DFT results

Task: estimate the PBEsol ΔSCF on r2SCAN+rVV10 geometries result for a Si atom (bonded to 2 H and 2 Cl) of intact adsorbed SiH2Cl2 on O-covered Ir(111) (0.25 ML, fcc sites, 2×2) (adsorbate coverage of 0.98 per nm²) (remark: not checked against measurements; at best metastable, as a reacted form is lower).
Answer: Si 2p3/2 core-level shift relative to Si bonded to 2 H and 2 Cl in gas-phase SiH₂Cl₂ after adding the work function of the adsorbate-free surface -1.51 eV

Q: What does HISS give for interstitial O in amorphous In-Ga oxide (In:Ga = 3:1) (at a site where it rests at charge 0 as a peroxide ion, with O bonded to Ga at 2.07 Å, In at 2.25 Å, In at 2.61 Å, and O bonded to In at 2.05 Å, In at 2.19 Å) (remark: a learned potential made the glass; not checked against measurements, and a related check on crystals missed; a single hole may be bound too weakly; one site in one model)?
A: The transition level ε(−1/0) measured down from the CBM is 1.02 eV, the transition level ε(−2/−1) measured down from the CBM is 1.01 eV, the transition level ε(−1/0) measured from the VBM is 2.21 eV and the transition level ε(−2/−1) measured from the VBM is 2.21 eV.

Q: What does r2SCAN-D4//ωB97X-D3(BJ) give for the gas-phase ion-pair formation e⁻ + P(iPr)Cl2 → PCl2⁻ + iPr⁺ + e⁻ (remark: not checked against measurements)?
A: The 0 K thermochemical threshold energy is 8.48 eV.

Task: estimate the r2SCAN meta-GGA result for F trapped at a vacancy of Pd in Pd₂Si (P6̄2m, hexagonal) (lowest-energy Pd site, F coordinated to 1 Si) (remark: not checked against measurements).
Answer: binding energy of interstitial fluorine to the vacancy excluding ZPE (positive for attraction) 0.90 eV and vacancy trapping energy of interstitial fluorine with zero-point correction (positive when trapping is favorable) 0.90 eV

Q: What does r2SCAN+rVV10 give for the reaction PH3(g) + CH3* → PH2* + CH4(g) (exchange with a surface group; the molecule's H atom bonds to the surface group's C atom, and the rest of the molecule stays on the surface) at a surface Ga atom at the trench's edge on otherwise pristine GaAs(001)-(2×4)β2 (neighbouring As site occupied by H, cell area 2.55 nm²) (remark: not checked against measurements)?
A: The Ea from the adsorbed state is 1.55 eV, the ΔETS with reactants at infinite separation as reference is 0.74 eV and the reverse reaction barrier relative to the adsorbed product state is 1.09 eV.

Task: estimate the CCSD(T)//ωB97X-D3(BJ) result for the bimolecular oxidative-addition reaction between Ru(CO)₄(g) and CH₄(g) producing RuH(CH₃)(CO)₄(g) (remark: the same calculation in ωB97M-V missed its lab check on transition metals' reaction enthalpies).
Answer: enthalpy change of the reaction at 298 K -31.1 kJ mol⁻¹

Q: What does optB88-vdW on rev-vdW-DF2 geometries give for an ordered monolayer of the phosphonic acid C4H11O3P (R-PO(OH)2 → RPO3H* + ½ H2, R = butyl) on clean Ag(111) (3.47 molecules/nm², 1 per cell) (remark: not checked against measurements; noisy by about 0.05 eV)?
A: The bare-surface work function Φ0 is 4.82 eV.

Task: estimate the ωB97M-V/SMD//B3LYP-D4 with no outer waters result for the aqueous conversion of [Ti(C3H3O4)2(OH)2(H2O)] (distorted octahedral, singlet, ligand bound by 3 carboxyl O, protonated at carboxyl O ×2) to [Ti(C3H2O4)(C3H3O4)(OH)(H2O)2] (octahedral, singlet, ligand bound by 3 carboxyl O, protonated at carboxyl O) (balanced by liquid water; ligand, in any protonation state: malonate) (remark: not checked against measurements).
Answer: ΔG⦵ at 25 °C 1.2 kJ mol⁻¹